According to rev-vdW-DF2, SnZnSSe (P3m1) (+2% biaxial strain in the (0001) plane) has a computed VBM–CBM gap of 0.56 eV.

At the TPSS level, τ-MnAl (P4/mmm) shows a computed VBM–CBM gap of 0.00 eV.